## Y$_{2}$Pd$_{6}$PS$_{7}$ in R3, far pair
HSEsol results
N(E) within ~0.4 eV of E$_{F}$: 0.209 states/eV per atom

## Mg$_{3}$Si$_{2}$ in P4/mbm, neutral $\mathrm{Kr_{i}}$, 40-atom cell
HSEsol results
N(E) within ~0.4 eV of E$_{F}$: 0.244 states/eV per atom